Compound; System; Functional; Remark; ⁹¹Zr anisotropic hyperfine coupling constant b (A∥ = a + 2b) [MHz]
m-ZrO2; vacancy–N complex (V_O–N_O), charge 0, spin 1/2, on the O site with 4 Zr at a mean 2.21 Å and the O site with 3 Zr at a mean 2.09 Å, about C1 symmetry, nucleus: Zr with 7 O at 2.06 to 2.28 Å, 3.39 Å from the atom with the most spin; PBEsol on HSE06 geometries; "hardly checked against measurements for such a metal; the orbital term is left out, and may be large; the isotropic part lacks core polarization"; -0.43